O-covered Mo(110) (0.50 ML, threefold sites, 2×1), surface Mo atom (bonded to O and 10 Mo, and to In of the adsorbate; 1.1 Å below the adsorbate-free surface's top heavy atom) beside reacted InMe3 (split into CH3In (on Mo) and 2 × CH3 (on Mo)), at a coverage of 0.89/nm² / r2SCAN on r2SCAN+rVV10 geometries (remark: other products may be lower) / ground-state partial charge on Mo from Bader analysis 0.40 e / Bader charge on Mo in the core-hole state, including the charge of the hole -0.04 e